We ran PBEsol on LaCuGe₂ (Cmcm) (r2SCAN structure, axes c < a < b) and found that its G/A (ballistic) across (001) is 0.324 ×10¹⁵ S/m², its G/A (ballistic) across (100) is 0.332 ×10¹⁵ S/m², its G/A (ballistic) across (010) is 0.231 ×10¹⁵ S/m², its G/A (ballistic) across (110) is 0.331 ×10¹⁵ S/m², its G/A (ballistic) across (101) is 0.306 ×10¹⁵ S/m² and its G/A (ballistic) across (011) is 0.325 ×10¹⁵ S/m².